Calculated properties

We ran r2SCAN on Nb at the position of one Al atom in amorphous Al2O3 between Mo(110) electrodes (site 2.4 Å from the electrode's outer plane (interface 1), 4 O neighbours, 8.9×10¹³ /cm²) (remark: one site in one model; includes another atom's leaving its site; includes a wider rearrangement of the stack; not checked against measurements) and found that its formation energy at the electrode's Fermi level (against bcc Nb and fcc Al) is 0.86 eV.
We ran HSE06 on a Si atom (bonded to 4 O at 1.60 to 1.63 Å; 5.6 Å into the amorphous SiO2 from the interface) in a stack of (11-20) 4H-SiC with a nitrided SiO2 dielectric (remark: one small model of the interface) and found that its IAO partial charge on Si in the ground state is 1.83 e.